crystal, symmetry, case, theory, result
orthorhombic Ir2Sn2Sr3, No. 57, Mössbauer signal from 193Ir nuclei, r²SCAN, electric quadrupole splitting at the iridium nucleus 4.64 mm/s; principal EFG component Vzz at the Ir site 26.2 ×10²¹ V/m²; electric field gradient asymmetry η at the iridium nucleus 0.98
monoclinic Au2Ca6Ir, No. 14, Mössbauer signal from 197Au nuclei, r²SCAN, electric quadrupole splitting at the gold nucleus 0.94 mm/s; principal EFG component Vzz at the Au site 8.02 ×10²¹ V/m²; electric field gradient asymmetry η at the gold nucleus 0.84
tetragonal Ir4La5Sn10, No. 127, Mössbauer signal from 193Ir nuclei, r²SCAN, electric quadrupole splitting at the iridium nucleus 1.44 mm/s; principal EFG component Vzz at the Ir site 8.20 ×10²¹ V/m²; electric field gradient asymmetry η at the iridium nucleus 0.94
monoclinic Au2Cu6Ga, No. 12, Mössbauer signal from 197Au nuclei, r²SCAN, electric quadrupole splitting at the gold nucleus -1.65 mm/s; principal EFG component Vzz at the Au site -15.0 ×10²¹ V/m²; electric field gradient asymmetry η at the gold nucleus 0.48
trigonal BaIrLaO6, No. 149, Mössbauer signal from 193Ir nuclei, r²SCAN, electric quadrupole splitting at the iridium nucleus 0.68 mm/s; principal EFG component Vzz at the Ir site 4.44 ×10²¹ V/m²; electric field gradient asymmetry η at the iridium nucleus 0.00
hexagonal AuIn3Pd2Y3, No. 189, Mössbauer signal from 197Au nuclei, r²SCAN, electric quadrupole splitting at the gold nucleus 1.55 mm/s; principal EFG component Vzz at the Au site 14.6 ×10²¹ V/m²; electric field gradient asymmetry η at the gold nucleus 0.00
monoclinic AuMoTa, No. 11, Mössbauer signal from 197Au nuclei, r²SCAN, electric quadrupole splitting at the gold nucleus -1.02 mm/s; principal EFG component Vzz at the Au site -9.58 ×10²¹ V/m²; electric field gradient asymmetry η at the gold nucleus 0.00
monoclinic IrPS, No. 14, Mössbauer signal from 193Ir nuclei, r²SCAN, electric quadrupole splitting at the iridium nucleus 1.43 mm/s; principal EFG component Vzz at the Ir site 9.13 ×10²¹ V/m²; electric field gradient asymmetry η at the iridium nucleus 0.32
tetragonal CaIrSi, No. 129, Mössbauer signal from 193Ir nuclei, r²SCAN, electric quadrupole splitting at the iridium nucleus 1.10 mm/s; principal EFG component Vzz at the Ir site 7.12 ×10²¹ V/m²; electric field gradient asymmetry η at the iridium nucleus 0.00
monoclinic Au2CuMg8, No. 12, Mössbauer signal from 197Au nuclei, r²SCAN, electric quadrupole splitting at the gold nucleus -0.95 mm/s; principal EFG component Vzz at the Au site -8.06 ×10²¹ V/m²; electric field gradient asymmetry η at the gold nucleus 0.86
orthorhombic AuNbRhRu, No. 47, Mössbauer signal from 197Au nuclei, r²SCAN, electric quadrupole splitting at the gold nucleus 0.36 mm/s; principal EFG component Vzz at the Au site 3.20 ×10²¹ V/m²; electric field gradient asymmetry η at the gold nucleus 0.66
orthorhombic Ca2Ir2Pt, No. 71, Mössbauer signal from 193Ir nuclei, r²SCAN, electric quadrupole splitting at the iridium nucleus -2.99 mm/s; principal EFG component Vzz at the Ir site -19.3 ×10²¹ V/m²; electric field gradient asymmetry η at the iridium nucleus 0.12
orthorhombic Fe5IrTi6, No. 65, Mössbauer signal from 193Ir nuclei, r²SCAN, electric quadrupole splitting at the iridium nucleus 0.26 mm/s; principal EFG component Vzz at the Ir site 1.55 ×10²¹ V/m²; electric field gradient asymmetry η at the iridium nucleus 0.80
orthorhombic Au2Ge4La3Zn2, No. 71, Mössbauer signal from 197Au nuclei, r²SCAN, electric quadrupole splitting at the gold nucleus 2.83 mm/s; principal EFG component Vzz at the Au site 26.4 ×10²¹ V/m²; electric field gradient asymmetry η at the gold nucleus 0.28
MgIrAuZn, Pmmm, 197Au Mössbauer spectrum, r²SCAN, electric quadrupole splitting at the gold nucleus 3.64 mm/s; principal EFG component Vzz at the Au site 34.3 ×10²¹ V/m²; electric field gradient asymmetry η at the gold nucleus 0.07
Y2AuGa3, Cm, 197Au Mössbauer spectrum, r²SCAN, electric quadrupole splitting at the gold nucleus 2.07 mm/s; principal EFG component Vzz at the Au site 18.6 ×10²¹ V/m²; electric field gradient asymmetry η at the gold nucleus 0.56
tetragonal AgAuY2, No. 123, Mössbauer signal from 197Au nuclei, r²SCAN, electric quadrupole splitting at the gold nucleus -0.52 mm/s; principal EFG component Vzz at the Au site -4.94 ×10²¹ V/m²; electric field gradient asymmetry η at the gold nucleus 0.00
monoclinic AsIrLa4S2, No. 10, Mössbauer signal from 193Ir nuclei, r2SCAN+rVV10, electric quadrupole splitting at the iridium nucleus 5.15 mm/s; principal EFG component Vzz at the Ir site 33.1 ×10²¹ V/m²; electric field gradient asymmetry η at the iridium nucleus 0.24
hexagonal Al3IrNiRhZr3, No. 174, Mössbauer signal from 193Ir nuclei, r²SCAN, electric quadrupole splitting at the iridium nucleus 6.97 mm/s; principal EFG component Vzz at the Ir site 45.2 ×10²¹ V/m²; electric field gradient asymmetry η at the iridium nucleus 0.00
Ba12Pd5Au, C2/m, 197Au Mössbauer spectrum, r2SCAN+rVV10, electric quadrupole splitting at the gold nucleus -0.27 mm/s; principal EFG component Vzz at the Au site -2.58 ×10²¹ V/m²; electric field gradient asymmetry η at the gold nucleus 0.02
orthorhombic AuGa2GeSr, No. 44, Mössbauer signal from 197Au nuclei, r²SCAN, electric quadrupole splitting at the gold nucleus -0.79 mm/s; principal EFG component Vzz at the Au site -6.63 ×10²¹ V/m²; electric field gradient asymmetry η at the gold nucleus 0.87
LaIrCuGa2, P4/nmm, 193Ir Mössbauer spectrum, r²SCAN, electric quadrupole splitting at the iridium nucleus 3.40 mm/s; principal EFG component Vzz at the Ir site 22.0 ×10²¹ V/m²; electric field gradient asymmetry η at the iridium nucleus 0.00
rhombohedral AsAuGeSn, No. 160, Mössbauer signal from 197Au nuclei, r2SCAN+rVV10, electric quadrupole splitting at the gold nucleus -3.33 mm/s; principal EFG component Vzz at the Au site -31.4 ×10²¹ V/m²; electric field gradient asymmetry η at the gold nucleus 0.00
tetragonal AuCu9Pt2, No. 123, Mössbauer signal from 197Au nuclei, r²SCAN, electric quadrupole splitting at the gold nucleus -0.04 mm/s; principal EFG component Vzz at the Au site -0.42 ×10²¹ V/m²; electric field gradient asymmetry η at the gold nucleus 0.00